Computed values

| compound | space group | system | functional | remark | result |
|---|---|---|---|---|---|
| interstitial B near the a-SiO2/a-InGaZnO4 interface | - | site in a-SiO2 at 0.6 Å from interface no. 2, coordinated by 3 O in the +3 state and by 3 O in the +1 state | HSE06 | one site in one model; one charge is only metastable; includes a wider rearrangement of the stack; the defect moves or rebonds away from this site; not converged with the cell's size; an unsure charge correction; this method missed its lab check; includes rebonding | configuration-coordinate difference ΔQ between the +3 and +2 charge states 30.3 amu^½ Å |
| monoclinic hafnium(IV) oxide | - | sulfur–hydrogen defect pair (S_O–H_i), O site with Hf coordination number 3 and average bond distance 2.08 Å, supercell moment 0 μB for charge +1, 1 μB for charge 0 | HSE06 | one charge is never the lowest (negative U) | configuration-coordinate difference ΔQ between the q = +1 and q = 0 equilibrium geometries 2.41 amu^½ Å; max. atomic displacement, +1/0 0.20 Å |
| N dangling bond (backed by two Si) near the interface of Si3N4 on GaN(1-100) | - | depth in a-Si3N4 = 1.5 Å, relative to interface 1 | HSE06 | one site in one model; this method missed its lab check; includes rebonding | configuration-coordinate difference ΔQ between the +1 and 0 charge states 5.4 amu^½ Å |
| α-quartz SiO2 | P3221 | C on Si's site next to a vacancy of O, net spin 0 μB at charge -2 and 1 μB at charge -3, in a metastable form at charge -2 | r²SCAN | it has rearranged away from the named sites; an unsure charge correction | configuration-coordinate difference ΔQ between the q = -2 and q = -3 equilibrium geometries 12.83 amu^½ Å; max. atomic displacement, -2/-3 1.61 Å |
| rutile tin(IV) oxide | P42/mnm, tetragonal | technetium-on-tin substitution, net spin moment: 1 μB for charge +2, 2 μB for charge +1 | HSE06 | - | configuration-coordinate difference ΔQ between the q = +2 and q = +1 equilibrium geometries 1.40 amu^½ Å; max. atomic displacement, +2/+1 0.08 Å |
| a Ga vacancy near the interface of HfO2 on GaN(0001) | - | 0.9 Å into the GaN from interface 1, the Ga face, (0001), of GaN against HfO2, at a site bonded to 3 N + 1 O | HSE06 | one site in one model; the defect moves or rebonds away from this site; includes a wider rearrangement of the stack; not converged with the cell's size; this method missed its lab check; includes rebonding | configuration-coordinate difference ΔQ between the +1 and -2 charge states 33.5 amu^½ Å |
| 4H-carborundum | - | fluorine–vacancy defect pair (F_C–V_C), C(k) and C(k) sites, total magnetization 1 μ_B (q = +2) and 0 μ_B (q = +1), metastable structure at q = +1 | HISS | - | configuration-coordinate difference ΔQ between the q = +2 and q = +1 equilibrium geometries 1.32 amu^½ Å; max. atomic displacement, +2/+1 0.20 Å |
| interstitial H near the interfaces of the Hf0.5Zr0.5O2/SiO2 stack on Si(001) | - | 1.7 Å into amorphous SiO2 from interface 2, the first SiO2/Hf0.5Zr0.5O2 interface, bonded to 1 O at charge +1 and to 2 Hf at charge -1 | HSE06 | one site in one model; one charge is only metastable; this method missed its lab check; includes rebonding | configuration-coordinate difference ΔQ between the +1 and 0 charge states 7.9 amu^½ Å |
| ZB gallium monoarsenide | - | silicon–vacancy defect pair (Si_As–V_Ga), net spin moment: 1 μB for charge -1, 0 μB for charge -2 | HSE06 | one charge is never the lowest (negative U) | configuration-coordinate difference ΔQ between the q = -1 and q = -2 equilibrium geometries 2.39 amu^½ Å; max. atomic displacement, -1/-2 0.10 Å |
| wurtzite GaN | P63mc | Li on Ga's site next to Mg on Ga's site, net spin 1 μB at charge 0 and 2 μB at charge -1, in a metastable form at charge -1 | r²SCAN | the spin is unsure | configuration-coordinate difference ΔQ between the q = 0 and q = -1 equilibrium geometries 3.41 amu^½ Å; max. atomic displacement, 0/-1 0.32 Å |
| wurtzite AlN | P63mc | Pt on Al's site, net spin 3 μB at charge 0 and 2 μB at charge -1 | HISS | - | configuration-coordinate difference ΔQ between the q = 0 and q = -1 equilibrium geometries 1.49 amu^½ Å; max. atomic displacement, 0/-1 0.13 Å |
| interstitial O near the interface of amorphous Al2O3 on bixbyite In2O3(001) | - | 7.5 Å into the bixbyite In2O3 from interface 1, bonded to 1 In + 2 O at charge +2, bonded to 4 In at charge -2 | HSE06 | one site in one model; not converged with the cell's size; this method missed its lab check; includes rebonding | configuration-coordinate difference ΔQ between the +2 and +1 charge states 9.2 amu^½ Å |
| elemental silicon-I | - | boron–gallium defect pair (B_Si–Ga_Si), net spin moment: 1 μB for charge -1, 0 μB for charge -2 | HISS | the pair isn't bound at some charges | configuration-coordinate difference ΔQ between the q = -1 and q = -2 equilibrium geometries 1.83 amu^½ Å; max. atomic displacement, -1/-2 0.18 Å |
| beta-Si3N4 | P63/m | Mg on Si's site next to Si on N's site, on the N site with 3 Si neighbours at a mean 1.73 Å, net spin 1 μB at charge +2 and 0 μB at charge +1, in a metastable form at charge +2 | HSE06 | - | configuration-coordinate difference ΔQ between the q = +2 and q = +1 equilibrium geometries 1.76 amu^½ Å; max. atomic displacement, +2/+1 0.23 Å |
| zinc-blende indium monophosphide | F-43m, cubic | titanium-on-indium substitution, net spin moment: 0 μB for charge +1, 1 μB for charge 0 | HSE06 | - | configuration-coordinate difference ΔQ between the q = +1 and q = 0 equilibrium geometries 1.50 amu^½ Å; max. atomic displacement, +1/0 0.07 Å |
| interstitial H near the interfaces of the ZrO2/SiO2 stack on Si(001) | - | located 2.0 Å into the amorphous ZrO2 film from interface 3, the second SiO2/ZrO2 interface, attached to 1 O at charge +1 and to 2 Zr at charge -1 | HSE06 | one site in one model; not converged with the cell's size; its depth differs with its charge; this method missed its lab check; includes rebonding | configuration-coordinate difference ΔQ between the +1 and -1 charge states 10.3 amu^½ Å |